HfSn3O8 in I-42m, at 10 GPa
functional: r²SCAN+rVV10
harmonic mean of the directional hole effective masses: 1.473 mₑ

K2Na2H4SeS3 in Cm, monoclinic, +6.75% shear strain between [100] and [010]
functional: DFT-PBE
harmonic mean of the directional hole effective masses: 1.064 mₑ
energy relative to the unstrained structure: 3.088 meV/atom
shear stress component: 0.623 GPa

Ba2ZrPbO6 in Fm-3m, cubic, +1.5% biaxial strain in the (111) plane, other dimensions held
functional: DFT-PBEsol
remark: doubtful
harmonic mean of the directional hole effective masses: 1.278 mₑ

AuScF4 in R-3m, rhombohedral
functional: revPBE
remark: doubtful
harmonic mean of the directional hole effective masses: 5.136 mₑ